Formula	Space group	System	Theory	Remark	Result
RuAl	Pm-3m	in compression along [100], other stresses relaxed	DFT (r2SCAN)	the structure may change to another form before the highest stress; past the first instability in r2SCAN	shortest Ru–Ru bond length at peak stress among bonds present in the unstrained crystal 2.09 Å; longest Ru–Ru bond length at peak stress (bonds as defined in the unstrained crystal) 3.56 Å; shortest Al–Al bond length at peak stress among bonds present in the unstrained crystal 2.09 Å; longest Al–Al bond length at peak stress (bonds as defined in the unstrained crystal) 3.56 Å; shortest Ru–Al bond length at peak stress among bonds present in the unstrained crystal 2.73 Å; largest separation of initially neighbouring ruthenium and aluminum atoms at the highest stress reached 2.73 Å
oxygen interstitial defect in amorphous In-Ga-Zn oxide of metal composition In:Ga:Zn = 2:1:3	-	averaged over sites	hybrid DFT (HSE06)	a learned potential made the glass; not checked against measurements, and a related check on crystals missed; the RPA puts such levels lower in energy	(0/2-) CTL below the CBM 0.75 eV
Ti(OiPr)4 adsorbed on bare anatase TiO2(101)	-	coverage 0.52 per nm², reacted: split into TiC9H21O3 (on O and Ti) and C3H7O (on Ti), 1 Ti-O bond opened	RPBE-D3//r2SCAN+rVV10	not checked against measurements; other products may be lower	reactive adsorption energy E_ads vs. gas-phase adsorbate (more negative = stronger binding) -2.41 eV
gas-phase reaction In(NH2) → In + NH2	-	-	r2SCAN-D4//PBE0-D3(BJ)	not checked against measurements; spin-orbit coupling is treated only roughly	reaction enthalpy for bond cleavage at 298 K 288.1 kJ/mol
amorphous InGaZnO4 of low density (5.24 g/cm³)	-	Zn atom (bonded to 4 O at 1.88 to 2.43 Å), defect-free, quenched sample 3	r2SCAN with semicore states	such values missed their lab check; a learned potential made the glass	QCC C_Q for Zn-67 43.4 MHz
pristine ruthenium (0001) substrate	-	O atom (bonded to C, and to 2 Ru of the surface) of intact adsorbed MeCHO, 0.99 nm⁻² coverage	r2SCAN+rVV10	at best metastable, as a reacted form is lower	O-C bond distance 1.35 Å; length of the shortest bond from oxygen to surface ruthenium 2.14 Å; longest O–Ru bond length to the surface 2.24 Å; perpendicular height above the outermost heavy atom of the adsorbate-free substrate 1.8 Å
polar orthorhombic (Pca21) ZrO2 with Sr on 3.12% of the cation sites and compensating vacancies on 1.56% of the O sites	-	stress-free, one Zr31SrO63 SQS, monodomain, 1 = long axis, 3 = polarization direction with fluorite as the nonpolar reference	r2SCAN+rVV10	not checked against measurements	33 component of the piezoelectric strain tensor d -2.6 pm/V; 31 component of the piezoelectric strain tensor d -1.9 pm/V; 32 component of the piezoelectric strain tensor d -3.9 pm/V; 15 component of the piezoelectric strain tensor d -3.0 pm/V; 24 component of the piezoelectric strain tensor d 7.7 pm/V; d33,f of a substrate-clamped film along the c axis -4.48 pm/V
amorphous indium zinc oxide with an atomic In:Zn ratio of 1:3	-	Zn atom (bonded to 4 O; 3.43 Å from the defect) at an O vacancy holding two H (charge 0; as two H on metals; the missing O was bonded to 3 In and 1 Zn; nearest metals In at 2.1 Å, Zn at 2.1 Å, In at 2.2 Å, In at 2.6 Å and Zn at 2.9 Å)	HSE06 on r2SCAN geometries	such values missed their lab check; a learned potential made the glass	QCC C_Q for Zn-67 7.9 MHz
Si2Ti	Fddd	N interstitial (N_i), at 1 bar N2, assuming no compound formation	r2SCAN+rVV10 on rescaled r2SCAN geometries	not checked against measurements	base-10 logarithm of the solid solubility of nitrogen at 100 °C in atoms per matrix atom -11.2; base-10 logarithm of the solid solubility of nitrogen at 400 °C in atoms per matrix atom -8.3; base-10 logarithm of the solid solubility of nitrogen at 800 °C in atoms per matrix atom -6.9
hydrogenated amorphous silicon carbide (a-SiC:H, 42 at.% H, Si40C44H60 cell)	-	reaction Si-Si + H2 → Si-H + H-Si of one molecule with one Si-Si bond, at one 2.29 Å bond picked for a low transition state, with the attacked Si bonded to 2 C and 2 Si, and the leaving Si to 1 H, 2 C and 1 Si at angles of 94°, 107° and 116° to the bond	rev-vdW-DF2 on r2SCAN+rVV10 geometries	barely checked against measurements; the glass is a bond-switching model; other bonds change too; probably about 0.2 eV too low, to judge by coupled cluster on molecules	ΔE‡ (relative to the separated gas molecule and glass) 1.58 eV; reaction barrier measured from the molecule's most stable state beside the bond 1.44 eV
4H-CSi	P63mc	Sr-for-C substitution (Sr_C), site 2a, first coordination shell 4 × Si, average site–Si distance 1.89 Å	hybrid DFT (HSE06)	-	r_min(Sr–Si), charge state q = +4 2.54 Å; displacement of Sr from the lattice site in charge state +4 0.91 Å; r_min(Sr–Si), charge state q = +3 2.54 Å; displacement of Sr from the lattice site in charge state +3 0.92 Å; r_min(Sr–Si), charge state q = +2 2.53 Å; displacement of Sr from the lattice site in charge state +2 0.93 Å
gaseous Co(C14H20Si2) (C14H20Si2 has SMILES C[Si](C)(c1ccc[cH-]1)[Si](C)(C)[c-]1cccc1)	-	from the crystal with space group P21, 2 formula units per primitive cell	rev-vdW-DF2	-	permanent electric dipole moment (μ) 0.26 D; average Co–C bond length 2.090 Å